DFT results

1. KLaHfNbO6 (F-43m), at 2.5 GPa: PBEsol crystallographic density D_x 6.905 g cm⁻³, average nearest-neighbor distance ⟨d_NN⟩ 2.163 Å